We ran HSE06 at r2SCAN's lattice on In on Si's site next to interstitial Li in diamond cubic Si [Fd-3m] (charge 0, C3v symmetry) and found that its mean distance from Li to 3 Si neighbours (for the defect's Li, 64-site cell, one k-point) is 2.481 Å.